Simulation summary

orthorhombic AlSbSe3 [Cmc21] | rev-vdW-DF2 | formation energy: -0.54 eV/atom
hexagonal CuAuAl2O4 [P-6m2], temperature: 300 | Boltzmann equation in r²SCAN+U | mean lattice thermal conductivity in r2SCAN+U at 300 K: 34.9 W/(m K) | lattice thermal conductivity in its worst direction at 300 K by the Boltzmann equation in r2SCAN+U: 25.77 W/(m K) | ratio of the best direction's lattice thermal conductivity to the worst's at 300 K by the Boltzmann equation in r2SCAN+U: 1.53 | mean width of the phonons, as a share of their frequency, at 300 K by the Boltzmann equation in r2SCAN+U: 1.32 % | share of the lattice thermal conductivity that is tunnelling between modes at 300 K by the Boltzmann equation in r2SCAN+U: 0.57 %
tetragonal CdZnSn2Sb4 [I-4] | r²SCAN+rVV10 | net magnetic moment: 0.00 μB/atom
(0001) rhombohedral Hf2ZrN4 surface [R-3m] | r2SCAN | surface energy: 0.94 J/m2
tetragonal Cu4Au7Ge [P4/mmm] | r2SCAN | spin polarisation of the current, negative for the minority spin: 0.00 % | lowest plasma frequency of any direction: 6.56 eV | highest plasma frequency of any direction: 6.92 eV | resistivity times mean free path: 10.7 10⁻¹⁶ Ω m² | resistivity times mean free path, along the best axis: 10.3 10⁻¹⁶ Ω m² | resistivity times mean free path, along the worst axis: 11.6 10⁻¹⁶ Ω m²
hexagonal TlTaW2Se6 [P-62m] | r²SCAN+rVV10 | volume: 24.7 Å³/atom
tetragonal Cs2MgHfO4 [I-4] | PBE0 | calculated least direct gap: 5.84 eV | density: 5.42 g/cm³ | energy above competing phases: 58 meV/atom
orthorhombic FeBe2Al4 [Cmmm] | r2SCAN | largest atomic moment: 0.34 μB | magnetisation: 0.03 T | size of the spin polarisation at Fermi level: 33 % | lead of parallel spins over the best other order: 6.3 meV per magnetic atom
MgO [F-43m] | r2SCAN | density: 2.82 g/cm³ | cohesive energy: 5.10 eV/atom; vs measured: MgO (Fm-3m): cohesive energy = 1000 kJ/mol (not a direct heat of vaporisation); MgO (periclase, Fm-3m): density = 3.58 g/cm³ (298 K)
cubic Mg3Ni4O8 [P23], temperature: 300 | Boltzmann equation in PET-OMat, on a structure that the potential relaxed and DFT didn't | share of the lattice thermal conductivity that is tunnelling between modes at 300 K by the Boltzmann equation in a learned potential: 9.11 % | share of the heat-carrying phonons' scattering that is by four-phonon collisions at 300 K by the Boltzmann equation in a learned potential: 2.5 % | free path beyond which half of the heat is carried at 300 K by the Boltzmann equation in a learned potential: 98.4 nm | lattice thermal conductivity along a at 300 K by the Boltzmann equation in a learned potential: 11.15 W/(m K) | lattice thermal conductivity along b at 300 K by the Boltzmann equation in a learned potential: 11.15 W/(m K) | lattice thermal conductivity along c at 300 K by the Boltzmann equation in a learned potential: 11.15 W/(m K)
Cu2CdSiTe2S2 [C2] | perturbation theory (r²SCAN) | electronic permittivity, as AMSET was given it: 8.7
Sb5Te4 [P-3m1] | r²SCAN, from the Fermi surface | mean plasma frequency: 4.01 eV
(310) cubic LiAuSb surface [F-43m] | r2SCAN | surface energy: 0.34 J/m2
CuInSi2P4 [I-42m] | HSE06+D3 | calculated band gap: 1.00 eV
Ti2InB2 [P-6m2] | r2SCAN | volume: 12.9 Å³/atom
orthorhombic Ti3NiN [Cmcm], start: r²SCAN | G₀W₀@r²SCAN | lifetime of electrons at 2 eV by G0W0: 4.5 fs | inelastic mean free path of electrons at 2 eV by G0W0: 1.0 nm | lifetime of holes at 2 eV by G0W0: 5.6 fs | inelastic mean free path of holes at 2 eV by G0W0: 0.9 nm | inelastic mean free path of electrons at 5 eV by G0W0: 0.2 nm
monoclinic Ca3MgC4O12 [P21], temperature: 300 | Boltzmann equation in PET-MAD, on a structure that the potential relaxed and DFT didn't | share of the lattice thermal conductivity that is tunnelling between modes at 300 K by the Boltzmann equation in a learned potential: 42.00 % | share of the heat-carrying phonons' scattering that is by four-phonon collisions at 300 K by the Boltzmann equation in a learned potential: 25.0 % | free path beyond which half of the heat is carried at 300 K by the Boltzmann equation in a learned potential: 4.4 nm | lattice thermal conductivity along a at 300 K by the Boltzmann equation in a learned potential: 1.40 W/(m K) | lattice thermal conductivity along b at 300 K by the Boltzmann equation in a learned potential: 1.65 W/(m K) | lattice thermal conductivity along c at 300 K by the Boltzmann equation in a learned potential: 2.20 W/(m K)
rhombohedral CaTi2O2N2 [R-3m] | r2SCAN | calculated least direct gap: 1.86 eV
monoclinic Cu2Zn3(AsO4)3 [C2/c] | r²SCAN+U | formation energy: -1.45 eV/atom
hexagonal HfAl4C4 [P63mc], temperature: 300 | HSE06 | lattice thermal conductivity in its best direction at 300 K by the Boltzmann equation in HSE06: 24.61 W/(m K) | mean lattice thermal conductivity with one isotope of each element at 300 K by the Boltzmann equation in HSE06: 19.41 W/(m K) | share of the heat-carrying phonons' scattering that is by four-phonon collisions at 300 K by the Boltzmann equation in HSE06: 3.8 % | free path beyond which half of the heat is carried at 300 K by the Boltzmann equation in HSE06: 31.0 nm | lattice thermal conductivity along a at 300 K by the Boltzmann equation in HSE06: 24.61 W/(m K) | lattice thermal conductivity along b at 300 K by the Boltzmann equation in HSE06: 24.61 W/(m K)
AgAlGeTe4 [I-4] | HSE06+D3 | volume: 29.4 Å³/atom
orthorhombic CoRuB2 [Pmn21] | Meep, on r²SCAN | wire-grid extinction ratio at 193 nm: 24.4 dB | wire-grid transmittance at 193 nm: 29 %
HfCoAl2 [Cmcm], (130) surface, no spin | r2SCAN | work function: 4.19 eV
wurtzite GaN [P63mc], (21-30) surface | r2SCAN | surface energy: 1.96 J/m2